Calculated properties

formula, symmetry, functional, result
monoclinic Co-Au-Sn compound CoAu2Sn4, C2/m, r2SCAN, second-order elastic constant C11 151 GPa; second-order elastic constant C12 37.5 GPa; second-order elastic constant C13 49.9 GPa; second-order elastic constant C22 127 GPa; second-order elastic constant C23 80.6 GPa; second-order elastic constant C33 116 GPa
Mg4RhCu, I422, r2SCAN, "optical dielectric constant (real part, 633 nm) -8.3; optical dielectric constant (imaginary part, 633 nm) 15"
rhombohedral strontium sulfide Sr4S3, R-3m, r2SCAN+rVV10, second-order elastic constant C11 73.0 GPa; second-order elastic constant C12 23.2 GPa; second-order elastic constant C13 22.2 GPa; second-order elastic constant C33 75.0 GPa; second-order elastic constant C44 16.0 GPa; second-order elastic constant C14 0.2 GPa
triclinic NiSeO2, P1, r2SCAN+U, calculated direct gap E_g^dir 1.56 eV
tetragonal C8F8, I4_1/a, r2SCAN+rVV10, mean C Bader volume 7.5 Å³; mean F Bader volume 15.1 Å³
hexagonal Y-Mg-Rh-Ir compound Y3Mg3Rh2Ir, P-62m, r2SCAN, interband imaginary permittivity ε″ at 3 eV 13; interband imaginary permittivity ε″ at 5 eV 5.5
monoclinic Co(H2SeO3)2Cl2·2H2O, P2_1/c, HSE06, largest magnitude of the magnetisation integrated over one Co-centred atomic sphere 2.62 Bohr magnetons
rhombohedral rubidium cerium palladium fluoride Rb2CePd3F12, R-3m, r2SCAN, m*_DOS (electrons) 22 m_e; conduction-band effective DOS at room temperature 2.6e+21 cm^-3; energy difference between the first and second conduction bands 0.05 eV; hole effective mass m_h* 4.4 m_e; valence-band density-of-states effective mass 8.5 m_e; hole effective density of states (Nv) at room temperature 6.3e+20 cm^-3
VCr4Ga, C2/m, r2SCAN, shortest Cr–Cr bond length 2.53 Å; minimum V–Cr interatomic distance 2.58 Å; minimum Cr–Ga interatomic distance 2.62 Å
orthorhombic Ca-Ir-Pd compound CaIrPd, Imma, r2SCAN, DOS(E_F) 0.48 per eV per atom
monoclinic cesium potassium phosphide Cs3K2P4, C2/m, HSE06, calculated direct gap E_g^dir 0.89 eV
tetragonal CuBO2, I-42d, r2SCAN, m*_DOS (electrons) 0.54 m_e; conduction-band effective DOS at room temperature 9.8e+18 cm^-3; energy difference between the first and second conduction bands 3.24 eV; hole effective mass m_h* 9.3 m_e; valence-band density-of-states effective mass 22 m_e; hole effective density of states (Nv) at room temperature 2.6e+21 cm^-3